[TM] intermetallic Ni6HfAl (space group P-6m2): mean density of states in a window of roughly ±0.2 eV centred on EF = 0.939 states/eV per atom
[HSE12] magnesium copper silicide Mg4CuSi (space group I422): mean density of states in a window of roughly ±0.2 eV centred on EF = 0.289 states/eV per atom
[HSE06] Pd4PtAg4 (space group I4/mmm), +2% uniaxial strain along [001]: mean density of states in a window of roughly ±0.2 eV centred on EF = 0.362 states/eV per atom, total energy per atom referenced to zero strain = 1.419 meV per atom, axial stress under uniaxial loading (tensile positive) = 1.244 GPa
[WC] copper silicide CuSi2 (space group P4/mmm): mean density of states in a window of roughly ±0.2 eV centred on EF = 0.314 states/eV per atom, Fermi-surface average of vF = 11.90 10⁵ m/s